Calculated properties

Compound & Symmetry & Case & Functional & Remark & Result & experimental value \\
\hline
Y2TeSe2 & Pnma & - & r2SCAN+rVV10 & - & formation enthalpy -1.98 eV per atom & - \\
Tl2SiSe3 & P-1 & (010) surface & r2SCAN meta-GGA & - & specific surface energy 0.09 J m-2 & - \\
Sc5Si3 & P63/mcm & - & revTPSS & - & density 3.32 g/cm^3; total DOS at the Fermi energy 0.65 per eV per atom & density = 3.299 g/cm³ (X-ray) \\
La2PtCu & Pmc21 & neutral Cu vacancy & r2SCAN meta-GGA & - & total magnetic moment change ΔM upon vacancy formation 0.00 μB & - \\
Bi5Fe2O12 & C2/m & - & HSE06 hybrid DFT & - & calculated smallest direct band-gap energy Eg,dir 0.17 eV & - \\
Zn7Hf8SbF48 & P-1 & - & r2SCAN meta-GGA & the magnetic order is undecided & magnetization M 0.02 Bohr magnetons per atom & - \\
NdMgCu4 & F-43m & (331) face & r2SCAN meta-GGA & - & specific surface energy 1.33 J m-2 & - \\
Co3Ga2 & R-3m & - & r2SCAN meta-GGA & - & maximum local moment m_max 1.47 μB; μ0M 0.00 T; absolute DOS spin polarization at EF 0.00 %; FM stabilisation energy against the most favourable competing order -14 meV per magnetic atom & - \\
hexagonal Ga2S3 & - & substitutional calcium impurity at the gallium site (Ca(Ga)) & the study of a defect (r2SCAN, against HSE06's band edges) & - & defect formation energy for a midgap Fermi level, minimized over the allowed atomic chemical potentials 1.49 eV & - \\
CaAu3Sn2 & C2/m & (101) face & r2SCAN meta-GGA & - & specific surface energy 0.64 J m-2 & - \\
LuNbC2 & R-3m & - & r2SCAN, at 300 K with vibrations & - & vibrationally corrected r²SCAN volume at room temperature 12.65 Å^3/atom & - \\
AgCd2InS4 & Pmn21 & - & r2SCAN meta-GGA & - & formation enthalpy -0.69 eV per atom & - \\